Simulation summary

1. wurtzite BN, 180° domain wall, (31-40) wall plane, an IDB* broken by a kink at every 3.5 cells, which steps forward by shifting these kinks along, with both directions across the polar axis strained by +4%: PBEsol (remark: not checked against measurements; the path didn't fully converge) ΔE‡ for a one-step displacement of the whole domain wall, per wall area 424.2 mJ/m²
2. the 180° domain wall on (100) in tetragonal KNbO3, at -3% biaxial strain across the polar axis: r2SCAN+rVV10 (remark: not checked against measurements; the path didn't fully converge) ΔE‡ for a one-step displacement of the whole domain wall, per wall area 327.8 mJ/m²